crystal	symmetry	case	theory	remark	result
monoclinic FeBAs₂O₆	C2/c, #15	300 K	r2SCAN+U+rVV10	-	median heat-carrier speed in the most thermally conductive direction 2.0 km/s; κ-weighted median phonon lifetime for transport along the most conductive direction 5.2 ps
cubic ordered Mg₀.₂₅Zn₀.₇₅S	P4̄3m, #215	-	r2SCAN meta-GGA	-	ω_max 402 1/cm; highest zone-center longitudinal optical phonon frequency 397 1/cm; average phonon frequency ⟨ω⟩ 223 1/cm; Debye temp. (from avg. phonon frequency) 427 K; maximum phonon gap width Δω_max 40 1/cm; vibrational zero-point energy 41.4 meV atom⁻¹
orthorhombic BiInTe	Pnma, #62	-	r2SCAN + SOC	The undoped crystal's own electrons and holes change the coefficient by 10 μV/K or more up to 10¹⁹ per cm³ at 600 K and up to 10²⁰ at 900 K, and the second set's often at heavier doping and lower temperature too. Those values, of which some even have their sign reversed, hang on the gap, and on giving electrons and holes the same relaxation time. r2SCAN usually makes a gap too narrow. HSE06 gives these bands a gap of 0.37 eV	intrinsic carrier density at 300 K 5.2e+16 cm⁻³; intrinsic carrier density at 600 K 2.7e+18 cm⁻³; intrinsic carrier density at 900 K 1.4e+19 cm⁻³
Cs2SnI6	Fm-3m	holes	HSE06 + SOC	-	maximum power factor divided by relaxation time at 300 K 8.9 ×10¹⁰ W/(m K² s); maximum power factor divided by relaxation time at 600 K 23 ×10¹⁰ W/(m K² s); maximum power factor divided by relaxation time at 900 K 33 ×10¹⁰ W/(m K² s)
ScSnF7	P21/c	at 300 K	r2SCAN meta-GGA	-	ω at 50% κph accumulation 55 1/cm; ω at 90% κph accumulation 234 1/cm
rhombohedral Ca₃Si₉B₃₆C	R3m, #160	-	r2SCAN + SOC	-	intrinsic Seebeck coefficient at 900 K -380 μV K⁻¹
triclinic Li₂NiW₂O₈	P1̄, #2	-	r2SCAN+U	-	average self-force constant of Li 57 N/m; average self-force constant of Ni 176 N/m; average self-force constant of W 805 N/m; average self-force constant of O 268 N/m
Aurivillius-phase BaBi₂Ta₂O₉	I4/mmm, #139	-	HSE06 hybrid DFT	-	optical permittivity ε_opt 5.22; real part of the refractive index 2.28; optical birefringence 0.098; sub-bandgap reflectance 0.153; αe 26.8 Å³ per formula unit
Zr3O3N2	Cmcm	electrons	r2SCAN + SOC	-	S at carrier concentration 1e+18 cm⁻³ and T = 300 K -563 μV K⁻¹; S at carrier concentration 1e+19 cm⁻³ and T = 300 K -366 μV K⁻¹; S at carrier concentration 1e+20 cm⁻³ and T = 300 K -185 μV K⁻¹; S at carrier concentration 1e+21 cm⁻³ and T = 300 K -59 μV K⁻¹
CdSiAsP	Cc	-	r2SCAN meta-GGA	-	Frohlich constant for electrons 0.237; electron polaron binding energy 8.0 meV; m*_pol (electron) 0.37 mₑ; Fröhlich electron-phonon coupling parameter for holes 0.213; binding energy of the hole polaron 7.1 meV; polaron mass for holes 0.25 mₑ
cubic ZnRh₂O₄	Fd3̄m, #227	300 K	r2SCAN meta-GGA	-	κph 53 W/(m·K); lattice thermal conductivity κ_pure of isotopically pure material 55 W/(m·K); κ_lat (grain size 100 nm) 21 W/(m·K); thermal diffusivity of the lattice 19 mm²/s; isochoric heat capacity per unit volume 2.78 MJ/(m³ K); heat-capacity-weighted anharmonic linewidth-to-frequency ratio in percent 0.34
monoclinic Sr₂TmSbO₆	P2₁/c, #14	600 K	r2SCAN meta-GGA	-	a-axis phonon thermal conductivity κph 2.0 W/(m·K); κ_lat (b axis) 2.0 W/(m·K); κL,c 2.0 W/(m·K)
rhombohedral ordered Mg₀.₅Cd₀.₅Te₀.₅Se₀.₅	R3m, #160	300 K	r2SCAN+rVV10	-	cubic force at classical thermal amplitudes (% of harmonic) 23; 4ph percentage of the scattering rate of heat-carrying modes 24; percentage of κ_lat carried by phonon coherences 1
La2S3	Pnma	-	r2SCAN and r2SCAN+rVV10	-	highest polar longitudinal optical phonon frequency 318 1/cm
TeO2	P-1	-	r2SCAN+rVV10	-	tellurium phonon band centre 176 1/cm; oxygen phonon band centre 402 1/cm
Ba2AlTaO6	Fm-3m	electrons	HSE06 + SOC	-	peak relaxation-time-normalized power factor at 300 K with S at least 100 μV K⁻¹ in absolute value 12 ×10¹⁰ W/(m K² s)